Calculated properties

According to DFT (LDA), Ni2Y2Se (space group R-3m, no. 166) has a density of states within about 0.2 eV of the Fermi level of 0.895 states/eV per atom and a largest spin moment on one atom of 0.000 μB.
According to DFT (LDA), Cu2NiCo(11-20) surface (space group R3m, no. 160) (3.7 Å thick layer) has a density of states within about 0.2 eV of the Fermi level of 1.112 states/eV per atom, a spin polarisation near the Fermi level of -69.59 % and a largest spin moment on one atom of 1.874 μB.
At the TM level, Ga2Au3Y(100) surface (space group C2/m, no. 12) (22.9 Å thick layer) shows a density of states within about 0.2 eV of the Fermi level of 0.373 states/eV per atom.
At the DFT (LDA) level, a free-standing 2D crystal of MoNb2Te6 (space group C2/m, no. 12) (1-layer-thick film) shows a density of states within about 0.2 eV of the Fermi level of 0.364 states/eV per atom.
According to DFT-r2SCAN, CuNiHfMg(110) surface (space group F-43m, no. 216) (6.6 Å thick layer) has a density of states within about 0.2 eV of the Fermi level of 0.545 states/eV per atom.
At the DFT-HSE06 level, a (100)-oriented film of Nb2ZrC2 (ca. 10 Å thick, in the ordered crystal's own setting, outermost C sites occupied by B) shows a density of states within about 0.2 eV of the Fermi level of 0.347 states/eV per atom.
At the DFT-PBEsol level, TaTiSi(100) surface (space group P4/nmm, no. 129) (10.7 Å thick layer) shows a density of states within about 0.2 eV of the Fermi level of 0.836 states/eV per atom.
According to HISS, AlCr4Nb5(101) surface (space group P4/mmm, no. 123) (12.2 Å thick layer) has a density of states within about 0.2 eV of the Fermi level of 0.474 states/eV per atom, a spin polarisation near the Fermi level of -36.51 % and a largest spin moment on one atom of 4.003 μB.